Calculated properties

HSE06-D3(BJ)//r²SCAN+rVV10 with a ωB97M-V cluster correction predicts that the etch step (*O)3Si(OH) + HF(g) + NH3(g) → (*O)2SiF(OH) + *OH + NH3(g) (HF breaking the Si-O back bond, with NH3 as the proton's relay) on a-SiO2 (1.4 free OH nm⁻²) (reacting Si initially has O nearest neighbors at 1.62, 1.64, 1.64 and 1.66 Å and loses its bond to the one at 1.66 Å, 1.45 nm² cell) (remark: r2SCAN+rVV10 missed its lab check on barriers; a higher saddle may lie on the way; one patch of a glass that a learned potential made; one site of one small amorphous model; the barrier may be largely the molecule's release from another site; the saddle may be that of another motion; the surface is metastable, as it has a lower form) has an activation barrier (from the adsorbed state) of 1.19 eV, a transition-state energy (relative to the separated reactants) of -0.81 eV and a reverse barrier (from the adsorbed products) of 1.99 eV.
r²SCAN+rVV10 gives the reaction AsH* → As* + H* (decomposition of an adsorbed fragment; the group's H moves to a surface Ge atom that is two bonds from its site) bridging the two atoms of one dimer (Ge and Ge) on Si(001)-2×1 surface terminated by a top layer of Ge, otherwise free of adsorbates (periodic cell with a 2.36 nm² cross section) (remark: this method missed its lab check on barriers; the path was followed in a higher electronic state) an activation barrier of 0.97 eV and a reverse barrier of 0.71 eV.
RPBE//r²SCAN+rVV10 predicts that the etch step CF4(g) → CF3 (on 1 Si) + F (on 1 Si), with the surface's Si-Si parted (CF4 breaking its C-F bond) on bare Si(111)-(2×2) with adatoms and rest atoms (lateral cell area of 1.54 nm²) (remark: not checked against measurements; a spin crossing wasn't calculated) has an activation barrier (from the adsorbed state) of 1.56 eV, a transition-state energy (relative to the separated reactants) of 1.69 eV, a reverse barrier of 3.10 eV and an overall barrier (largest rise from any state to a later one) of 1.69 eV.
rev-vdW-DF2//r²SCAN+rVV10 predicts that the etch step (*Ge)3GeBr + HCl(g) → (*Ge)2GeBrCl + *GeH (HCl breaking the Ge-Ge back bond) on (111) surface of germanium with one H atop every top-layer Ge atom (lateral cell area of 1.25 nm²) (remark: r2SCAN+rVV10 missed its lab check on barriers) has an activation barrier (from the adsorbed state) of 1.94 eV, a transition-state energy (relative to the separated reactants) of 1.72 eV and a reverse barrier of 1.15 eV.
r²SCAN+rVV10 predicts that the etch step (*Si)CH3 + *Si-H → *Si-*Si + CH4(g) (CH4 leaving, with a neighbour's H; once the site has reacted with 2 H2) on 4H-SiC(000-1) with a single hydrogen atom chemisorbed on each first-layer C atom (periodic slab with a lateral area of 0.98 nm²) (remark: this method missed its lab check on barriers; on the hexagonally stacked one of this polytype's two terraces) has an activation barrier of 1.43 eV.
r²SCAN+rVV10 predicts that the reaction O-MoF5* + H2O → O-MoF4(OH)* + HF (co-reactant's ligand exchange; following O-H* + MoF6 → O-MoF5* + HF; the grafted Mo is bonded to one O and one OH of the surface) on amorphous InGaZnO4 with 6.9 OH per nm² (1.16 nm² cell) (remark: this method missed its lab check on barriers; a higher saddle may lie on the way; one patch of a glass that a learned potential made; the saddle may be that of another motion) has an activation barrier (from the adsorbed state) of 0.76 eV, a transition-state energy (relative to the separated reactants) of -0.28 eV, a reverse barrier (from the adsorbed products) of 0.36 eV and an overall barrier (largest rise from any state to a later one, desorption included) of 1.25 eV.
rev-vdW-DF2//r²SCAN+rVV10 predicts that the etch step *TaF2 + *F → TaF3(g) (the Ta is an adatom, and takes F from the terrace) on Ta(110) with 0.8×10¹⁴ F/cm² on its terrace (lateral cell area of 1.23 nm²) (remark: not checked against measurements) has an activation barrier of 0.89 eV and a reverse barrier (from an intermediate) of 0.41 eV.
rev-vdW-DF2//r²SCAN+rVV10 predicts that the reaction O-H* + Zr(OMe)4 → O-Zr(OMe)3* + MeOH (first ligand exchange) on hydroxylated monoclinic ZrO2(-111), with 4.5 bridging OH per nm² (1.33 nm² cell) (remark: r2SCAN+rVV10 missed its lab check on barriers) has an activation barrier (from the adsorbed state) of 0.63 eV, a transition-state energy (relative to the separated reactants) of -2.95 eV, a reverse barrier (from the adsorbed products) of 0.09 eV and an overall barrier (largest rise from any state to a later one, desorption included) of 1.11 eV.
rev-vdW-DF2//r²SCAN+rVV10 predicts that the reaction PH3(g) → PH2* + H* (dissociative adsorption; PH2 goes to the N atom and H to the In atom) at two bonded surface atoms (bare In and bare N) on clean InN(10-10) (1.61 nm² cell) (remark: r2SCAN+rVV10 missed its lab check on barriers) has an activation barrier (from the adsorbed state) of 0.77 eV, a transition-state energy (relative to the separated reactants) of -0.40 eV and a reverse barrier of 1.57 eV.
HSE06-D3(BJ)//r²SCAN+rVV10 with a CCSD(T) cluster correction predicts that the reaction N-SiHCl2* + NH2 → N-SiCl2* + NH3 (hydrogen abstraction by a radical; following N-H* + SiHCl3 → N-SiHCl2* + HCl; the grafted Si is bonded to one NH of the surface) on β-Si3N4(0001) with 6.0 NH2 and 6.0 NH per nm² (1.50 nm² cell) (remark: not checked against measurements) has an activation barrier (from the adsorbed state) of 0.27 eV, a transition-state energy (relative to the separated reactants) of 0.06 eV, a reverse barrier (from the adsorbed products) of 1.04 eV and an overall barrier (largest rise from any state to a later one, desorption included) of 0.27 eV.
rev-vdW-DF2//r²SCAN+rVV10 gives the etch step *RuBr + *Br → RuBr2(g) (the Ru is an adatom, and takes Br from the terrace) on RuAl(110) with 1.0 Br per nm² on its terrace (1.00 nm² cell) (remark: not checked against measurements; a higher saddle may lie on the way; its electronic state is in doubt; r2SCAN+rVV10's magnetism here may be an artefact) an activation barrier of 0.60 eV and a reverse barrier (from the adsorbed products) of 0.38 eV.
HSE06-D3(BJ)//r²SCAN+rVV10 predicts that the reaction O-H* + O-WF5* → (O)2WF4* + HF (later ligand exchange; following O-H* + WF6 → O-WF5* + HF; the grafted W is bonded to two O of the surface) on monoclinic HfO2(-111) hydroxylated to 2.3 terminal OH/nm² and 2.3 bridging OH/nm² (periodic cell with a 1.31 nm² cross section) (remark: r2SCAN+rVV10 missed its lab check on barriers) has an activation barrier of 1.37 eV, a reverse barrier (from the adsorbed products) of 0.09 eV and an overall barrier (largest rise from any state to a later one, desorption included) of 1.91 eV.
r²SCAN+rVV10 predicts that the reaction SiHCl3(g) → SiHCl2* + Cl* (dissociative adsorption; SiHCl2 goes to the Ge atom and Cl to the Sn atom) at neighbouring atoms of two dimers in one row (bare Ge and bare Sn) on hydrogen-passivated (2×1) reconstruction of the germanium (001) surface, outside the reaction site (2.56 nm² slab cell) (remark: this method missed its lab check on barriers) has an activation barrier (from the adsorbed state) of 0.43 eV, a transition-state energy (relative to the separated reactants) of -0.07 eV, a reverse barrier of 1.59 eV and an overall barrier (largest rise from any state to a later one) of 0.43 eV.
PBE0-D3(BJ) on r²SCAN+rVV10 geometries predicts that the reaction Ge-O + CH3OH → Ge-OCH3 + H-O of one molecule with one Ge-O bond in amorphous phase of GeO2 (avg. over 3 typical bond sites) (remark: barely checked against measurements; a learned potential made the glass; probably about 0.2 eV too low, to judge by coupled cluster on molecules; at some sites the attacked bond doesn't fully break; at some sites a higher saddle may lie on the way; at some sites it includes the molecule's move from another atom, where it may react more easily) has an activation barrier (from the molecule's lowest state beside the bond) of 1.34 eV.
r²SCAN+rVV10 gives the reaction B(C2H5)3(g) + NH2* → NH(B(C2H5)2)* + C2H6(g) (exchange with a surface group; the two bonds swap partners) at a surface Al atom on otherwise hydrogen-covered AlN(0001) surface (H on three top atoms in four, a neighbouring Al bears H, 1.00 nm² cell) (remark: not checked against measurements; the surface rearranged as it relaxed) an activation barrier (from the adsorbed state) of 1.48 eV, a transition-state energy (relative to the separated reactants) of 0.62 eV, a reverse barrier (from the adsorbed products) of 2.22 eV and an overall barrier (largest rise from any state to a later one, desorption included) of 1.48 eV.
ωB97M-V//r²SCAN+rVV10 gives the reaction Al(CH3)2* → AlCH3* + CH3* (decomposition of an adsorbed fragment; the group's CH3 moves to a surface Ga atom that is two bonds from its site, and its Al atom bonds to a surface As atom that is bonded to its site) at a threefold atom at the trench's edge and the dimer atom that it bears (Ga-CH3 and As-Al(CH3)2) on β2(2×4) reconstruction of otherwise bare GaAs(001) (2.55 nm² slab cell) (remark: r2SCAN+rVV10 missed its lab check on barriers; the surface rearranged as it relaxed) an activation barrier of 1.09 eV and a reverse barrier of 0.54 eV.
r²SCAN+rVV10 gives the etch step CF4(g) → CF3 (on 3 Ti) + F (on 3 Ti) (CF4 breaking its C-F bond) on bare Ti-terminated TiN(111) (lateral cell area of 0.93 nm²) (remark: not checked against measurements; r2SCAN+rVV10's magnetism here may be an artefact) an activation barrier (from the adsorbed state) of 0.68 eV, a transition-state energy (relative to the separated reactants) of 0.52 eV, a reverse barrier of 4.37 eV and an overall barrier (largest rise from any state to a later one) of 0.68 eV.
HSE06-D3(BJ)//r²SCAN+rVV10 predicts that the ligand transfer Cl* + HBr → Br* + HCl, which hands Br to a top Cu atom (originally bonded to 3 Cl) on CuCl(110) (1.60 nm² cell) (remark: r2SCAN+rVV10 missed its lab check on barriers; a lower path may exist; the whole slab distorted, so it may not be the real surface) has an activation barrier (from the adsorbed state) of 0.46 eV, a transition-state energy (relative to the separated reactants) of 0.03 eV, a reverse barrier (from the adsorbed products) of 0.69 eV and an overall barrier (largest rise from any state to a later one, desorption included) of 0.46 eV.
rev-vdW-DF2 on r²SCAN+rVV10 geometries predicts that the reaction Sn-O + HF → Sn-F + H-O of one molecule with one Sn-O bond in amorphous ZnSnO3 (at one 2.05 Å bond picked for a low transition state, with the attacked Sn bonded to 6 O, and the leaving O to 3 Sn at angles of 109° and 144° to the bond) (remark: barely checked against measurements; a learned potential made the glass; probably about 0.2 eV too low, to judge by coupled cluster on molecules; the search is unsure in glasses with a metal; the attacked bond doesn't fully break) has an activation barrier (from the molecule's lowest state beside the bond) of 0.26 eV.
r²SCAN+rVV10 predicts that the etch step *OH + *OH → *O + H2O(g) (H2O forming from OH and a neighbouring OH; once the site has reacted with 2 HCl) on clean (1-102) face of α-phase Al2O3 (periodic slab with a lateral area of 1.22 nm²) (remark: not checked against measurements; the initial surface may have a lower form) has an activation barrier of 1.55 eV and a reverse barrier (from the adsorbed products) of 0.08 eV.
RPBE//r²SCAN+rVV10 gives the reaction Ti(NMe2)4 → Ti(NMe2)3* + NMe2* (dissociative adsorption) on pristine Co(0001) surface (0.84 nm² slab cell) (remark: r2SCAN+rVV10 missed its lab check on barriers; crowded by its periodic images) an activation barrier (from the adsorbed state) of 0.27 eV, a transition-state energy (relative to the separated reactants) of 1.73 eV, a reverse barrier of 0.24 eV and an overall barrier (largest rise from any state to a later one) of 1.73 eV.
r²SCAN+rVV10 predicts that the reaction O-H* + TiI4 → O-TiI3* + HI (first ligand exchange) on hydroxylated anatase-phase TiO2 (001), terminal OH site density 4.7 per nm² (1.28 nm² slab cell) (remark: this method missed its lab check on barriers; a lower path may exist; the saddle may be that of another motion) has an activation barrier (from an intermediate) of 1.16 eV, a transition-state energy (relative to the separated reactants) of -0.44 eV, a reverse barrier (from an intermediate) of 1.27 eV and an overall barrier (largest rise from any state to a later one, desorption included) of 1.50 eV.